Computed values

| Crystal | Space group | System | Method | Remark | Static relative permittivity | measured |
|---|---|---|---|---|---|---|
| ferroelectric LiNbO3 | - | -1.5% biaxial strain in the (10-10) plane | PBEsol | - | 38.6 | unstrained LiNbO3 (R3c): static permittivity 28 (single crystal, 298 K, component along modulating field) |
| wurtzite MgO | - | - | PBEsol | - | 6.0 | MgO (cubic, Fm-3m): static permittivity 9.65 (298 K) |
| Al2As2GaP | P3m1 | at 1 GPa | PBEsol | - | 12.2 | - |
| AgCl6Cs2In double perovskite | Fm-3m | -2% uniaxial strain along [111] | PBEsol | doubtful | 9.8 | - |